First-principles data

formula & symmetry & system & method & result \\
\hline
Ba3Zr2S7 & I4/mmm & -0.8% biaxial strain in the (001) plane & PBE & hole eff. mass (directional harmonic avg.) 0.824 m_0; E(ε) − E(0) 1.467 meV atom⁻¹; mean biaxial stress (tension positive) -1.107 GPa \\
SnBaO$_2$ & #36 & - & PBE & hole eff. mass (directional harmonic avg.) 0.568 m_0 \\